Simulation summary

formula, space group, functional, result, experiment
NaAgCdSe2, P2/m, DFT-r2SCAN, density 5.53 g/cm³; cohesive energy 2.76 eV/atom, -
MgCoGe, P4/nmm, r2SCAN+rVV10, density 5.74 g/cm³; energy above competing phases 2 meV/atom; cohesive energy 3.84 eV/atom; states at Fermi level 0.41 per eV per atom, -
Sr₂Ga₂O₅, Ima2, DFT-r2SCAN, density 5.49 g/cm³; energy above competing phases 25 meV/atom; cohesive energy 5.18 eV/atom, -
zinc-blende AlP, F4̄3m, DFT-r2SCAN, density 2.34 g/cm³; energy above competing phases -587 meV/atom; cohesive energy 4.23 eV/atom, "density 2.4 g/cm³ (cubic, 300 K), cohesive energy 4.26 eV per atom (bulk 3D crystal)"
Ru5ZnSi4, P4/mmm, DFT-r2SCAN, density 9.03 g/cm³; energy above competing phases 5 meV/atom; cohesive energy 5.74 eV/atom; states at Fermi level 0.31 per eV per atom, -
SrAg3As2, C2/m, DFT-r2SCAN, density 7.22 g/cm³; energy above competing phases 29 meV/atom; cohesive energy 3.13 eV/atom; states at Fermi level 0.22 per eV per atom, -
Ba3PbCl8, I4/mmm, DFT-r2SCAN, density 3.93 g/cm³; energy above competing phases 10 meV/atom; cohesive energy 4.14 eV/atom, -
CdGaSbTe, R3m, r2SCAN+rVV10, density 5.72 g/cm³; energy above competing phases 42 meV/atom; cohesive energy 2.73 eV/atom, -